Calculations on Ti incorporated on the Ge sublattice in hexagonal GeO2 (N↑ − N↓ equivalent to 1 μB at q = +1 and 0 μB at q = 0) with HSE06 (remark: the same atoms are lower as another defect; such values missed their lab check) yield an effective mode energy in charge state +1, one-dimensional +1/0 configuration coordinate of 30 meV, a structural relaxation energy of the q = 0 state from the atomic positions of the q = +1 state of 1.40 eV, a S_HR in charge state 0, from the geometry of charge state +1 of 30, an effective mode energy in charge state 0, one-dimensional +1/0 configuration coordinate of 42 meV and an emission linewidth at 0 K for electron capture by the +1 charge state of 0.62 eV.
With DD-r2SCAN, we obtain for La on Hf's site in HfO2 (space group Pca21) (net spin 2 μB at charge +1 and 1 μB at charge 0, in a metastable form at charge 0) (remark: the same atoms are lower as another defect; such values missed their lab check) an effective mode energy in charge state +1, one-dimensional +1/0 configuration coordinate of 29 meV, a structural relaxation energy of the q = 0 state from the atomic positions of the q = +1 state of 1.57 eV, a S_HR in charge state 0, from the geometry of charge state +1 of 44, an effective mode energy in charge state 0, one-dimensional +1/0 configuration coordinate of 32 meV and an emission linewidth at 0 K for electron capture by the +1 charge state of 0.61 eV.
Calculations on Mn on In's site in zinc-blende InP (space group F-43m) (net spin 4 μB at charge 0 and 5 μB at charge -1) with HISS (remark: such values missed their lab check) yield an effective mode energy in charge state 0, one-dimensional 0/-1 configuration coordinate of 13 meV, a structural relaxation energy of the q = -1 state from the atomic positions of the q = 0 state of 0.08 eV, a S_HR in charge state -1, from the geometry of charge state 0 of 3.8, an effective mode energy in charge state -1, one-dimensional 0/-1 configuration coordinate of 17 meV and an emission linewidth at 0 K for electron capture by the 0 charge state of 0.11 eV.
With HSE06, we obtain for Ag incorporated on the Zn sublattice in zinc-blende SZn (N↑ − N↓ equivalent to 2 μB at q = +1 and 1 μB at q = 0) (remark: such values missed their lab check) an effective mode energy in charge state +1, one-dimensional +1/0 configuration coordinate of 12 meV, a structural relaxation energy of the q = 0 state from the atomic positions of the q = +1 state of 0.18 eV, a S_HR in charge state 0, from the geometry of charge state +1 of 9.2, an effective mode energy in charge state 0, one-dimensional +1/0 configuration coordinate of 14 meV and an emission linewidth at 0 K for electron capture by the +1 charge state of 0.16 eV.
With r2SCAN, we obtain for a complex of a H interstitial and an O interstitial in zinc-blende GeSi (space group F-43m) (ordered alloy, total magnetic moment 1 μB for q = 0 and 0 μB for q = -1) (remark: one charge is never the lowest (negative U); such values missed their lab check) an effective mode energy in charge state 0, one-dimensional 0/-1 configuration coordinate of 15 meV, a structural relaxation energy of the q = -1 state from the atomic positions of the q = 0 state of 0.43 eV, a S_HR in charge state -1, from the geometry of charge state 0 of 18 and an effective mode energy in charge state -1, one-dimensional 0/-1 configuration coordinate of 23 meV.
Calculations on N on O's site next to interstitial F in α-quartz SiO2 (space group P3221) (net spin 1 μB at charge +1 and 0 μB at charge 0) with r2SCAN (remark: such values missed their lab check) yield an effective mode energy in charge state +1, one-dimensional +1/0 configuration coordinate of 46 meV, a structural relaxation energy of the q = 0 state from the atomic positions of the q = +1 state of 1.48 eV, a S_HR in charge state 0, from the geometry of charge state +1 of 24, an effective mode energy in charge state 0, one-dimensional +1/0 configuration coordinate of 55 meV and an emission linewidth at 0 K for electron capture by the +1 charge state of 0.76 eV.
With HSE06, we obtain for Cu incorporated on the Ti sublattice in anatase (O2Ti) (N↑ − N↓ equivalent to 4 μB at q = +1 and 3 μB at q = 0) (remark: the same atoms are lower as another defect; such values missed their lab check) an effective mode energy in charge state +1, one-dimensional +1/0 configuration coordinate of 35 meV, a structural relaxation energy of the q = 0 state from the atomic positions of the q = +1 state of 1.10 eV, a S_HR in charge state 0, from the geometry of charge state +1 of 25, an effective mode energy in charge state 0, one-dimensional +1/0 configuration coordinate of 38 meV and an emission linewidth at 0 K for electron capture by the +1 charge state of 0.51 eV.
With HSE06, we obtain for Sc incorporated on the Si sublattice in sinoite (N2OSi2) (N↑ − N↓ equivalent to 1 μB at q = 0 and 0 μB at q = -1) (remark: such values missed their lab check) an effective mode energy in charge state 0, one-dimensional 0/-1 configuration coordinate of 36 meV, a structural relaxation energy of the q = -1 state from the atomic positions of the q = 0 state of 1.14 eV, a S_HR in charge state -1, from the geometry of charge state 0 of 21, an effective mode energy in charge state -1, one-dimensional 0/-1 configuration coordinate of 46 meV and an emission linewidth at 0 K for electron capture by the 0 charge state of 0.63 eV.